Crystal	Case	Method	Nearest-neighbor Ga-O distance (charge state +1) [Å]	off-centre displacement of the Ga atom at charge +1 [Å]
ferroelectric strontium bismuth tantalate	Ga_Sr center	DFT (r2SCAN)	1.89	0.88